First-principles data

Compound	Symmetry	Functional	Result
Nb4RhPt3 intermetallic	P4/mmm	DFT (r2SCAN)	product of resistivity and electron mean free path along the least favourable axis 13.9 ×10⁻¹⁶ Ω m²
LaScIr2Al intermetallic	I-4m2	DFT (r2SCAN)	product of resistivity and electron mean free path along the least favourable axis 17.4 ×10⁻¹⁶ Ω m²
Au6ZnIn intermetallic	P4/mmm	DFT (r2SCAN)	product of resistivity and electron mean free path along the least favourable axis 9.26 ×10⁻¹⁶ Ω m²
La2Pd2Al intermetallic	C2/c	DFT (r2SCAN)	product of resistivity and electron mean free path along the least favourable axis 24.2 ×10⁻¹⁶ Ω m²
strontium cobalt boride Sr2Co5B4	Fmmm	DFT (r2SCAN)	product of resistivity and electron mean free path along the least favourable axis 27.1 ×10⁻¹⁶ Ω m²; spin polarization P of the electric current -8 %
rhombohedral Cr2Se3	R-3	DFT (r2SCAN)	product of resistivity and electron mean free path along the least favourable axis 937 ×10⁻¹⁶ Ω m²; spin polarization P of the electric current 100 %
SrPdZn11 intermetallic	C2/m	DFT (r2SCAN)	product of resistivity and electron mean free path along the least favourable axis 15.1 ×10⁻¹⁶ Ω m²
MgTi2Ta intermetallic	P4/mmm	DFT (r2SCAN)	product of resistivity and electron mean free path along the least favourable axis 16.0 ×10⁻¹⁶ Ω m²
Ti3Nb3GeSi2	P-62m	DFT (r2SCAN)	product of resistivity and electron mean free path along the least favourable axis 31.0 ×10⁻¹⁶ Ω m²
Cu3Sc3Ge2Si	P-62m	DFT (r2SCAN)	product of resistivity and electron mean free path along the least favourable axis 79.1 ×10⁻¹⁶ Ω m²
SrMg2ZnGa intermetallic	I4mm	DFT (r2SCAN)	product of resistivity and electron mean free path along the least favourable axis 12.6 ×10⁻¹⁶ Ω m²
lanthanum ruthenium germanide La3RuGe	Pm	DFT (r2SCAN)	product of resistivity and electron mean free path along the least favourable axis 52.5 ×10⁻¹⁶ Ω m²; spin polarization P of the electric current 1 %
La3Zn2Ga9	Immm	DFT (r2SCAN)	product of resistivity and electron mean free path along the least favourable axis 25.5 ×10⁻¹⁶ Ω m²
Ni3Rh8 intermetallic	C2/m	DFT (r2SCAN)	product of resistivity and electron mean free path along the least favourable axis 11.5 ×10⁻¹⁶ Ω m²
Ti4Rh3Cu4	Immm	DFT (r2SCAN)	product of resistivity and electron mean free path along the least favourable axis 62.8 ×10⁻¹⁶ Ω m²
yttrium palladium germanide YPdGe3	Cmmm	DFT (r2SCAN)	product of resistivity and electron mean free path along the least favourable axis 63.6 ×10⁻¹⁶ Ω m²
La3Cu4Ag2	C2/m	DFT (r2SCAN)	product of resistivity and electron mean free path along the least favourable axis 19.4 ×10⁻¹⁶ Ω m²
UCoSn intermetallic	P-62m	DFT (r2SCAN)	product of resistivity and electron mean free path along the least favourable axis 48.8 ×10⁻¹⁶ Ω m²; spin polarization P of the electric current -27 %
Ca3Au3Al intermetallic	C2/m	DFT (r2SCAN)	product of resistivity and electron mean free path along the least favourable axis 38.5 ×10⁻¹⁶ Ω m²
SrNiCu2Ga4 intermetallic	R-3m	DFT (r2SCAN)	product of resistivity and electron mean free path along the least favourable axis 83.9 ×10⁻¹⁶ Ω m²
La3PtCu2In3	P-62m	DFT (r2SCAN)	product of resistivity and electron mean free path along the least favourable axis 29.6 ×10⁻¹⁶ Ω m²
AgBiSn2S4	P2/m	DFT (r2SCAN)	product of resistivity and electron mean free path along the least favourable axis 265 ×10⁻¹⁶ Ω m²
LaSnBi3 intermetallic	Pbcm	r²SCAN+rVV10	product of resistivity and electron mean free path along the least favourable axis 115 ×10⁻¹⁶ Ω m²
zirconium iridium gallium silicide Zr2Ir4GaSi3	P-4m2	DFT (r2SCAN)	product of resistivity and electron mean free path along the least favourable axis 35.3 ×10⁻¹⁶ Ω m²
hcp thallium	-	DFT (r2SCAN)	product of resistivity and electron mean free path along the least favourable axis 13.3 ×10⁻¹⁶ Ω m²
AgAuAl	I4mm	DFT (r2SCAN)	product of resistivity and electron mean free path along the least favourable axis 15.8 ×10⁻¹⁶ Ω m²
Rb4Au7Sn2 intermetallic	R-3m	DFT (r2SCAN)	product of resistivity and electron mean free path along the least favourable axis 57.2 ×10⁻¹⁶ Ω m²
V2AuAl intermetallic	P4/mmm	DFT (r2SCAN)	product of resistivity and electron mean free path along the least favourable axis 27.4 ×10⁻¹⁶ Ω m²
Mn2CoRh intermetallic	Imm2	DFT (r2SCAN)	product of resistivity and electron mean free path along the least favourable axis 38.7 ×10⁻¹⁶ Ω m²
strontium manganese platinum oxide Sr2MnPtO6	I4/m	r²SCAN+U	product of resistivity and electron mean free path along the least favourable axis 80.1 ×10⁻¹⁶ Ω m²; spin polarization P of the electric current 61 %
RhPd6Ag intermetallic	P4/mmm	DFT (r2SCAN)	product of resistivity and electron mean free path along the least favourable axis 14.1 ×10⁻¹⁶ Ω m²; spin polarization P of the electric current 15 %
MgFe6Ga6	Immm	DFT (r2SCAN)	product of resistivity and electron mean free path along the least favourable axis 28.7 ×10⁻¹⁶ Ω m²